DFT results

Within DFT-r2SCAN, ScNi<sub>3</sub>Ga<sub>2</sub> (space group P6/mmm) is found to have an elastic constant (C11) of 253 GPa, an elastic constant (C12) of 76.0 GPa, an elastic constant (C13) of 97.8 GPa, an elastic constant (C33) of 315 GPa and an elastic constant (C44) of 82.2 GPa.
YInTe2 (space group P2/m) was studied in r2SCAN+rVV10, where its elastic constant (C44) equals 5.7 GPa, its elastic constant (C55) equals 22.6 GPa, its elastic constant (C66) equals 15.2 GPa, its elastic constant (C15) equals 6.3 GPa, its elastic constant (C25) equals -7.3 GPa and its elastic constant (C35) equals -7.0 GPa.
Y<sub>4</sub>Ag<sub>2</sub>InGa (space group R-3m) was studied in DFT-r2SCAN, where its elastic constant (C11) equals 114 GPa, its elastic constant (C12) equals 53.1 GPa, its elastic constant (C13) equals 42.7 GPa, its elastic constant (C33) equals 126 GPa, its elastic constant (C44) equals 30.5 GPa and its elastic constant (C14) equals -3.1 GPa.
Within r2SCAN+rVV10, C12H9EuN2O8 (space group Cc) is found to have an elastic constant (C46) of -3.7 GPa.
CuZn<sub>2</sub>In (space group P2<sub>1</sub>/m) was studied in DFT-r2SCAN, where its elastic constant (C46) equals -0.8 GPa.
CuS2 (space group Pnnm) was studied in DFT-r2SCAN, where its elastic constant (C11) equals 159 GPa, its elastic constant (C12) equals 78.2 GPa, its elastic constant (C13) equals 54.0 GPa, its elastic constant (C22) equals 116 GPa, its elastic constant (C23) equals 65.0 GPa and its elastic constant (C33) equals 119 GPa.
Within DFT-r2SCAN, Ca<sub>3</sub>MgAg (space group P2<sub>1</sub>/m) is found to have an elastic constant (C11) of 28.8 GPa, an elastic constant (C12) of 27.0 GPa, an elastic constant (C13) of 16.7 GPa, an elastic constant (C22) of 35.6 GPa, an elastic constant (C23) of 21.4 GPa and an elastic constant (C33) of 40.7 GPa.
Ni<sub>3</sub>P<sub>2</sub>S<sub>8</sub> (space group P-3m1) was studied in r2SCAN+rVV10, where its elastic constant (C11) equals 39.3 GPa, its elastic constant (C12) equals 13.2 GPa, its elastic constant (C13) equals 18.6 GPa, its elastic constant (C33) equals 29.1 GPa, its elastic constant (C44) equals 18.6 GPa and its elastic constant (C14) equals 2.7 GPa.
Within r2SCAN+U, SrNiRuO6 (space group C2) is found to have an elastic constant (C44) of 36.2 GPa, an elastic constant (C55) of 39.3 GPa, an elastic constant (C66) of 47.8 GPa, an elastic constant (C15) of -20.0 GPa, an elastic constant (C25) of 18.5 GPa and an elastic constant (C35) of -1.1 GPa.
Ti5SbP2 (space group I4/mcm) was studied in DFT-r2SCAN, where its elastic constant (C11) equals 294 GPa, its elastic constant (C12) equals 62.4 GPa, its elastic constant (C13) equals 83.3 GPa, its elastic constant (C33) equals 257 GPa, its elastic constant (C44) equals 101 GPa and its elastic constant (C66) equals 87.2 GPa.
Ca<sub>2</sub>InSbAs (space group P2<sub>1</sub>/m) was studied in r2SCAN+rVV10, where its elastic constant (C11) equals 79.5 GPa, its elastic constant (C12) equals 30.5 GPa, its elastic constant (C13) equals 29.9 GPa, its elastic constant (C22) equals 89.6 GPa, its elastic constant (C23) equals 24.2 GPa and its elastic constant (C33) equals 112 GPa.
Within r2SCAN+U, CuV6O15 (space group P1) is found to have an elastic constant (C11) of 247 GPa, an elastic constant (C12) of 42.4 GPa, an elastic constant (C13) of 76.2 GPa, an elastic constant (C22) of 53.9 GPa, an elastic constant (C23) of 31.9 GPa and an elastic constant (C33) of 158 GPa.
Zr<sub>2</sub>MoGe<sub>6</sub> (space group C222) was studied in DFT-r2SCAN, where its elastic constant (C44) equals 88.5 GPa, its elastic constant (C55) equals 97.7 GPa and its elastic constant (C66) equals 103 GPa.
Within DFT-r2SCAN, Fe<sub>4</sub>P<sub>3</sub> (space group C2/m) is found to have an elastic constant (C44) of 102 GPa, an elastic constant (C55) of 98.7 GPa, an elastic constant (C66) of 120 GPa, an elastic constant (C15) of -17.1 GPa, an elastic constant (C25) of 27.2 GPa and an elastic constant (C35) of 22.3 GPa.
Au<sub>4</sub>Sb (space group I4/m) was studied in DFT-r2SCAN, where its elastic constant (C11) equals 130 GPa, its elastic constant (C12) equals 116 GPa, its elastic constant (C13) equals 119 GPa, its elastic constant (C33) equals 140 GPa, its elastic constant (C44) equals 8.7 GPa and its elastic constant (C66) equals 8.8 GPa.
Within DFT-r2SCAN, GdTa<sub>4</sub>O<sub>12</sub> (space group Pm) is found to have an elastic constant (C46) of 3.5 GPa.